Calculated properties

W at a (10-11)[1-210] STGB in hcp Ru, occupying Ru lattice sites, 1.52 solutes per nm²; PBEsol + Landauer transport (remark: the same calculation in r2SCAN missed its lab check on pure metals' clean boundaries; may not be converged); specific resistance added to the clean boundary's 0.040 fΩ m²; specific resistance 0.324 fΩ m²; mean electron reflection probability 34.4 %; Landauer conductance per area 1.061 ×10¹⁵ S/m²
Sn at the Σ5 (310)[001] symmetric tilt grain boundary in bcc Mo, occupying Mo lattice sites, 6.37 solutes per nm²; LAK + Landauer transport (remark: the same calculation in r2SCAN missed its lab check on pure metals' clean boundaries; the solute changed the boundary's structure; may not be converged); specific resistance added to the clean boundary's 0.478 fΩ m²; specific resistance 1.18 fΩ m²; mean electron reflection probability 58.3 %; Landauer conductance per area 0.4937 ×10¹⁵ S/m²
Co substituting for Al at the Σ3 (111)[1-10] symmetric tilt grain boundary in CsCl-type RuAl, 3.24 solute atoms per nm²; r2SCAN + Landauer transport (remark: this method missed its lab check on pure metals' clean boundaries; what a magnetic solute adds depends strongly on the functional; the functionals differ on the solute's moment; may not be converged); specific resistance added to the clean boundary's 0.58 fΩ m²; specific resistance 2.08 fΩ m²; mean electron reflection probability 74.3 %; Landauer conductance per area 0.3570 ×10¹⁵ S/m²
Cl solutes at the asymmetric Σ75 52.2° (3 -4 0)/(2 -11 10) interface in fcc Cu, lowest-energy decoration found, 2.09 solute atoms per nm²; PBEsol + Landauer transport (remark: the same calculation in r2SCAN missed its lab check on pure metals' clean boundaries; the solute changed the boundary's structure); specific resistance added to the clean boundary's 0.224 fΩ m²; specific resistance 0.420 fΩ m²; mean electron reflection probability 32.9 %; Landauer conductance per area 0.7843 ×10¹⁵ S/m²
asymmetric coincidence boundary in fcc Rh (Σ27, 35.4°, (1 -4 1)∥(-11 -4 5)) with an C interstitial, number 16 of 129 candidate sites, most stable first, ranked by a machine-learned force field, solute areal density 1.09 nm⁻²; LAK + Landauer transport (remark: the same calculation in r2SCAN missed its lab check on pure metals' clean boundaries); specific resistance added to the clean boundary's 0.024 fΩ m²; specific resistance 0.456 fΩ m²; mean electron reflection probability (incident from the (1 -4 1) grain) 52.3 %; mean electron reflection probability (incident from the (-11 -4 5) grain) 51.8 %; Landauer conductance per area 1.141 ×10¹⁵ S/m²
fcc Ir Σ3(112)[1-10] symmetric tilt GB with P solute, interstitial impurity, 1.38 impurity atoms per nm²; PBEsol + spin-orbit coupling + Landauer transport (remark: the same calculation in r2SCAN missed its lab check on pure metals' clean boundaries; may not be converged); specific resistance added to the clean boundary's -0.056 fΩ m²; specific resistance 0.546 fΩ m²; mean electron reflection probability 50.9 %; Landauer conductance per area 0.9327 ×10¹⁵ S/m²
interstitial N at the Σ5 (210)[001] symmetric tilt grain boundary in CsCl-type NiAl, 1.36 solute atoms per nm²; PBEsol + Landauer transport (remark: the same calculation in r2SCAN missed its lab check on pure metals' clean boundaries; may not be converged); specific resistance added to the clean boundary's 0.091 fΩ m²; specific resistance 0.874 fΩ m²; mean electron reflection probability 47.2 %; Landauer conductance per area 0.5401 ×10¹⁵ S/m²
interstitial H at the Σ3 (112)[1-10] symmetric tilt grain boundary in fluorite CoSi2, number of solute atoms per unit GB area = 0.96 nm⁻²; LAK + Landauer transport (remark: the same calculation in r2SCAN missed its lab check on pure metals' clean boundaries; may not be converged); specific resistance added to the clean boundary's -0.11 fΩ m²; specific resistance 1.69 fΩ m²; mean electron reflection probability 57.6 %; Landauer conductance per area 0.3411 ×10¹⁵ S/m²